| Formula | Symmetry | Functional | Energy of formation [eV/atom] |
|---|---|---|---|
| ZrPbS$_3$ | Pnma | r2SCAN meta-GGA | -1.36 |